r²SCAN+rVV10 run on unsupported (101) nanosheet comprising 8 cationic layers of orthorhombic Pca21-HfO2, polar axis along c, 4 H2O adsorbed on each surface and 1 H⁺ transferred from the positive to the negative surface per 36 Å² cell (remark: not checked against measurements) finished: change from the bulk in the spacing between cation layers 7 and 8 (counted from the polarization's positive face) = -1.7 %
r²SCAN+rVV10 run on unsupported (101) nanosheet comprising 8 cationic layers of orthorhombic Pca21-ZrO2, bare surfaces, in-plane lattice vectors optimized, as-cleaved areas, polar c-axis, faces assigned from the as-cleaved polarization (remark: this method missed its lab check; the film left that phase as it relaxed, and what it became depends on the search) finished: change from the bulk in the spacing between cation layers 7 and 8 (counted from the polarization's positive face) = -14.7 %
r²SCAN+rVV10 run on a free-standing (011) film of 8 cation layers cut from polar orthorhombic (Pca21) Hf0.5Zr0.5O2, polar axis c, Hf and Zr in alternate planes, with 4 H2O taken up on each face per 37 Å² cell (remark: not checked against measurements) finished: change from the bulk in the spacing between cation layers 7 and 8 (counted from the polarization's positive face) = 0.7 %